Q: What does r2SCAN molecular dynamics give for one impact of a neutral 25 eV Ar atom on α-cristobalite SiO2(101) with 2.4 trimethylsilyl ether groups/nm² and 2.4 OH/nm² (incidence along the normal, b = 0.87 Å to H at height 2.2 Å above the top and b = 1.28 Å to C at height 1.2 Å above the top, aimed 0.1 Å from the highest Si atom, slab at 0 K) (remark: not checked against measurements; the total energy wasn't well conserved; one trajectory, not a mean)?
A: The reflected Ar kinetic energy is 1.53 eV, the ratio of outgoing to incoming kinetic energy for scattered argon is 6.1 %, the kinetic energy of the CH3 ejected from the front is 0.48 eV and the rotational and vibrational kinetic energy of the CH3 ejected from the front (as it comes clear) is 0.18 eV.

Task: estimate the r2SCAN molecular dynamics result for one impact of a neutral 50 eV Ar atom on Si(100)-2×1 fully covered by H-Si-Si-H dimers (incident at 75° from the normal, on a line that passes 1.61 Å from H 1.4 Å above the top and 0.75 Å from H 1.4 Å above the top, slab at 0 K) (remark: not checked against measurements; one trajectory, not a mean).
Answer: reflected Ar kinetic energy 35.86 eV, ratio of outgoing to incoming kinetic energy for scattered argon 71.7 %, Ar reflection angle (from the surface normal) 74 ° and scattering angle of reflected Ar relative to the incident direction 31 °

Task: estimate the r2SCAN molecular dynamics result for one impact of a neutral 25 eV Ar atom on amorphous HfO2 with 6.7 OH per nm² (incident along the normal, on a line that passes 1.81 Å from H 0.8 Å below the top and 1.95 Å from O 1.2 Å below the top, slab at 0 K) (remark: not checked against measurements; the total energy wasn't well conserved; one trajectory, not a mean; a learned potential made the glass).
Answer: reflected Ar kinetic energy 10.93 eV and ratio of outgoing to incoming kinetic energy for scattered argon 43.7 %